Compound  Symmetry  Method  zz component of the Mg electric-field-gradient tensor in its principal axis system [×10²¹ V/m²]  Asymmetry parameter of the electric field gradient at Mg  Absolute value of the nuclear quadrupole coupling constant of magnesium [MHz]  Maximum magnesium nuclear quadrupole resonance (NQR) frequency [MHz]  zz component of the Al electric-field-gradient tensor in its principal axis system [×10²¹ V/m²]  Asymmetry parameter of the electric field gradient at Al
AlAg$_{3}$Mg$_{2}$  Cmcm  DFT (r2SCAN)  -0.56  0.16  2.68  0.799  -0.07  0.52